Calculated properties

According to DFT (PBE), SrTiNi2As2 (space group R3m) has a D(E) averaged from about 0.2 eV below to about 0.2 eV above EF of 0.333 states/eV per atom.

At the DFT (PBE) level, cubic Laves phase SrPd2 (space group Fd-3m) shows a D(E) averaged from about 0.2 eV below to about 0.2 eV above EF of 0.462 states/eV per atom.